Crystal	Symmetry	Case	Method	Remark	Result
VNbC2	R-3m	-	WC	-	density of states within about 0.2 eV of the Fermi energy 0.435 states/eV per atom; mean Fermi speed 4.854 10⁵ m/s
Pt6GeSi2	P31m	-	r²SCAN+rVV10	-	density of states within about 0.2 eV of the Fermi energy 0.164 states/eV per atom
NiPtGeSi	Pm	-	LDA	-	density of states within about 0.2 eV of the Fermi energy 0.253 states/eV per atom
GaSbSe3	-	nanosheet, strained +3% along both in-plane axes	r2SCAN	doubtful	density of states within about 0.2 eV of the Fermi energy 0.215 states/eV per atom
AgNaB2C2	P-3m1	-	PBEsol	-	density of states within about 0.2 eV of the Fermi energy 0.127 states/eV per atom
Ag2CuSn	Pmm2	+1.6% biaxial strain in the (001) plane, other dimensions held	PBEsol	-	density of states within about 0.2 eV of the Fermi energy 0.271 states/eV per atom; average in-plane normal stress (+ tensile, − compressive) 3.368 GPa
Al2In2O3S3	R3	at 15 GPa	RPBE	-	density of states within about 0.2 eV of the Fermi energy 0.166 states/eV per atom
AlNi	R-3m	uniaxially strained by +0.8% along [1-100]	PBE	-	density of states within about 0.2 eV of the Fermi energy 0.396 states/eV per atom; mean Fermi speed 6.346 10⁵ m/s
In6ZrBa	P4/mmm	uniaxially strained by +1% along [001]	LDA	-	density of states within about 0.2 eV of the Fermi energy 0.479 states/eV per atom
NiCoSi2	Pmn2_1	-	LAK	-	density of states within about 0.2 eV of the Fermi energy 0.299 states/eV per atom
PtW3	Pm-3m	-	r2SCAN	-	density of states within about 0.2 eV of the Fermi energy 0.672 states/eV per atom; mean Fermi speed 6.644 10⁵ m/s
Bi3Se4	R-3m	uniaxially strained by +1.6% along [11-20]	revPBE+D3(BJ)	-	density of states within about 0.2 eV of the Fermi energy 0.380 states/eV per atom
TiMoS2Se2	P3m1	-1.5% uniaxial strain along [1-100]	r2SCAN	doubtful	density of states within about 0.2 eV of the Fermi energy 0.171 states/eV per atom
ZnGeAs2	R3m	+5.4% shear strain between [1-100] and [0001]	rSCAN	doubtful: the k-mesh, or the interpolation on it, may be too coarse	density of states within about 0.2 eV of the Fermi energy 0.126 states/eV per atom
ordered W0.4Mo0.6	Fmmm	-	r²SCAN+rVV10	-	density of states within about 0.2 eV of the Fermi energy 0.493 states/eV per atom
Ru3Sb4	C2/m	uniaxially strained by +0.75% along [010]	PBEsol	-	density of states within about 0.2 eV of the Fermi energy 0.578 states/eV per atom; strain energy per atom 0.389 meV atom⁻¹; uniaxial stress (tension positive) 0.843 GPa